Calculations on vanadium diffusion via vacancies in cubic Ni3Si (trinickel silicide) (space group Pm-3m) (substituting for Ni, as a complex with a vacant Ni site) with optB86b-vdW on r²SCAN geometries (remark: not checked against measurements; an upper bound; activation energies built on it missed their lab check) yield an activation energy for migration in three dimensions of 0.90 eV and a highest transition-state energy among the impurity hops, referenced to the ground-state impurity–vacancy complex of 0.52 eV.
With r2SCAN, we obtain for transport of a substitutional Si atom with an accompanying vacancy on the Rh sublattice along the Σ3 (111)[1-10] symmetric tilt grain boundary of CsCl-prototype RhAl (remark: not checked against measurements; a path might leave an antisite behind) an activation energy for migration along [1-10] of 2.12 eV, an activation energy for migration along [11-2] of 2.12 eV, an excess migration barrier over bulk for the easiest direction of -1.42 eV and a migration barrier in the easiest direction minus the bulk's, plus the segregation energy of -4.40 eV.
Calculations on Ni migration by the interstitial mechanism in W (space group Pm-3n) with PBEsol on r²SCAN geometries (remark: not checked against measurements; activation energies built on it missed their lab check) yield an activation energy for migration in three dimensions of 0.60 eV.
With r2SCAN, we obtain for vacancy-mediated selenium diffusion on the arsenic sublattice in ZB gallium(III) arsenide (path: the lowest for long-range travel, charge +2) (remark: the pair may not be bound) a migration energy of 2.27 eV.
With r2SCAN, we obtain for vacancy-mediated arsenic diffusion on the nitrogen sublattice in θ-tantalum mononitride (space group P-6m2) (path: the lowest for long-range travel within one plane) (remark: a doubtful electronic state; not checked against measurements) a migration energy of 5.30 eV.
Calculations on the surface Pt vacancy on I4/mmm Pt2Si(110) with Si termination (unreconstructed surface, lowest-energy termination) with r2SCAN (remark: this method missed its lab check on pure metals' adatoms) yield an Em (∥ [-110]) of 0.93 eV and an activation energy for diffusion along [-110] (formation + migration), stoichiometric crystal at 300 °C of 1.40 eV.
Calculations on gallium diffusion via vacancies in hexagonal NbN (niobium mononitride) (space group P-6m2) (substituting for N, as a complex with a vacant N site) with PBEsol on r²SCAN geometries (remark: not checked against measurements; activation energies built on it missed their lab check) yield a migration energy in the (001) plane of 3.14 eV, an Em (3D), upper bound of 5.64 eV and a highest transition-state energy among the impurity hops, referenced to the ground-state impurity–vacancy complex of 1.77 eV.
Calculations on diffusion of interstitial boron in sinoite (disilicon dinitride oxide) (path: the lowest for long-range travel along one line, charge +3) with r2SCAN (remark: not checked against measurements) yield a migration energy of 1.57 eV.
Calculations on Co migration by the vacancy mechanism in TiSi (space group Pnma) (on Si's site, paired with a vacancy of Si, axes b < c < a) with RPBE on r²SCAN geometries (remark: not checked against measurements; activation energies built on it missed their lab check) yield an Em along [010] of 2.65 eV, an Em (3D), upper bound of 2.78 eV and a highest transition-state energy among the impurity hops, referenced to the ground-state impurity–vacancy complex of 1.03 eV.
Calculations on diffusion of the pair of substitutional Cl and a vacancy on Ru sites in bulk CsCl-type RuAl with RPBE (remark: not checked against measurements) yield an Em of 2.15 eV.
With optB86b-vdW on r²SCAN geometries, we obtain for diffusion of interstitial gallium in cubic TaC (tantalum monocarbide) (space group Fm-3m) (remark: not checked against measurements) an activation energy for migration in three dimensions of 2.69 eV, a highest saddle-point energy along the Ga diffusion path relative to bulk Ga of 11.44 eV, a true interstitial energy above the ground-state configuration on a host lattice site of 0.50 eV and a migration barrier for purely interstitial diffusion, without occupying a host lattice site of 2.20 eV.
With RPBE on r²SCAN geometries, we obtain for diffusion of interstitial osmium in tetragonal IrO2 (iridium dioxide) (space group P4_2/mnm) (remark: not checked against measurements; a structure wasn't relaxed in its final electronic state) an Em along [001] of 0.47 eV, an activation energy for migration in three dimensions of 1.52 eV, a highest saddle-point energy along the Os diffusion path relative to bulk Os of 6.07 eV, a true interstitial energy above the ground-state configuration on a host lattice site of 0.37 eV and a migration barrier for purely interstitial diffusion, without occupying a host lattice site of 0.10 eV.